r²SCAN run on RbMgVF6 (Imma) finished: largest local magnetic moment (spin contribution) = 1.860 Bohr magnetons
revTPSS run on NaLiS2 (No. 194), (0001)-plane biaxial strain: -1.5% finished: strain energy Es = 2.329 meV per atom, half-trace of the in-plane stress tensor (compression negative) = -1.180 GPa
GGA-PBEsol run on LaPt2Si2 (No. 139) finished: density = 10.86 g/cm^3, avg. NN distance rNN = 2.610 angstrom, a-axis lattice constant = 4.238 angstrom, c = 9.969 angstrom, average distance from the La site to its 16 nearest neighbors = 3.253 angstrom
DFT-LDA run on NbMoSe4 (No. 187), (0001)-plane biaxial strain: -1.2% finished: computed energy band gap = 0.00 eV
GGA-PBE run on LaLuO3 (No. 156) (remark: without LO-TO splitting) finished: highest phonon wavenumber at q = 0 (without LO–TO splitting) = 513 cm^-1
PBE0@PBE run on PbZnI4 (No. 156) finished: computed energy band gap = 2.70 eV
PBE+D3(BJ) run on trigonal Se, (0001)-plane biaxial strain: -1.6% finished: minimum optical phonon frequency ω_min at the Γ point (imaginary modes negative) = 129.2 cm^-1
GGA-PBE run on MgZnSe2 (No. 156), uniaxial [1-100] strain of -0.5% finished: average lateral strain = 0.157 %
PET-OMAD-S (machine-learned potential) run on Hf3SnO8 (No. 115) finished: cell volume per atom = 11.1 Å³ per atom
revPBE run on VTe2, freestanding sheet finished: computed energy band gap = 0.00 eV
MACE-MPA-0 (machine-learned potential) run on IrNi3Si4 (No. 6), (100)-plane biaxial strain: +2% finished: cell volume per atom = 13.1 Å³ per atom
DFT-LDA run on MgCdZn4O6 (No. 156), +1.5% [1-100] uniaxial strain, lateral dimensions fixed finished: computed minimum vertical band gap = 0.260 eV
r²SCAN run on Ga5SbAs6 (P3m1) finished: D(E) averaged from about 0.4 eV below to about 0.4 eV above EF = 0.246 states/eV per atom
GGA-PBEsol run on MoS2, freestanding sheet, uniaxial Δa/a0 = +3% at fixed transverse dimensions, with a the shortest lattice vector finished: minimum optical phonon frequency ω_min at the Γ point (imaginary modes negative) = 279.9 cm^-1
PET-MAD-S 1.6 (machine-learned potential) run on V2GaO4 (No. 227), (110)-plane biaxial strain: -2% finished: strain energy Es = 6.823 meV per atom, half-trace of the in-plane stress tensor (compression negative) = -5.412 GPa
Tersoff (force field) run on GeSi4 (No. 160), uniaxial [0001] strain of +1% finished: cell volume per atom = 20.6 Å³ per atom
SevenNet-0 (machine-learned potential) run on Sc6InN7 (No. 166) finished: elastic constant C44 = 83.54 GPa, Poisson's ratio (Hill) = 0.276, longitudinal sound velocity vl (polycrystalline) = 7.776 km/s, S-wave velocity of the polycrystalline material = 4.325 km/s, Debye characteristic temperature from elastic data = 632.3 K
DFT-LDA run on Sr2MgWO6 (I4/m), +1% uniaxial strain along [001], other dimensions held finished: conduction-band effective mass = 1.14 m_0
optB88-vdW run on Sc2AlBi3 (No. 187) finished: D(E) averaged from about 0.2 eV below to about 0.2 eV above EF = 0.376 states/eV per atom
revPBE run on PbLaNi2S6 (Fm-3m) finished: D(E) averaged from about 0.2 eV below to about 0.2 eV above EF = 0.637 states/eV per atom
MACE-MPA-0 (machine-learned potential) run on Li8Te3O (No. 221) finished: cell volume per atom = 19.1 Å³ per atom
PET-OMat-S (machine-learned potential) run on Ca2PbSnO6 (I4/m) finished: cell volume per atom = 13.8 Å³ per atom
GGA-PBEsol run on BaSrFeBiO6 (F-43m), -0.5% uniaxial strain along [110] (remark: not the ground state; doubtful) finished: D(E) averaged from about 0.2 eV below to about 0.2 eV above EF = 0.096 states/eV per atom, spin polarization around the Fermi energy = -75.64 %
PET-OMat-S (machine-learned potential) run on In2TeS (No. 166) finished: bulk modulus B0 = 47 GPa
GGA-PBEsol run on Ra2SrP2O8 (No. 166) finished: conduction-band effective mass = 0.37 m_0
HSE06@PBE run on AlB3N4 (P-43m), +4.5% uniaxial strain along [111] finished: computed energy band gap = 4.84 eV
GGA-PBEsol run on SnGeS3Se (No. 1) finished: cell volume per atom = 26.3 Å³ per atom
GGA-PBE run on 3C-SiC (No. 216) finished: E − E(R3m) = -0.20 meV per atom
r²SCAN run on In5YN6 (P31m) finished: cell volume per atom = 16.0 Å³ per atom
GGA-PBEsol run on NaLi2CuS2 (P-6m2) finished: a-axis lattice constant = 4.191 angstrom, c = 5.973 angstrom, density = 3.007 g/cm^3, avg. NN distance rNN = 2.553 angstrom
GGA-PBEsol run on Ta2Nb2As4SbP3 (No. 8), (010)-plane biaxial strain: -1% finished: cell volume per atom = 17.3 Å³ per atom
PET-OMAD-S (machine-learned potential) run on GaAlSb2 (No. 115) (remark: without LO-TO splitting) finished: highest phonon wavenumber at q = 0 (without LO–TO splitting) = 323 cm^-1